* In₂Hf₅ (C2/m): r²SCAN heat of formation -0.2 eV/atom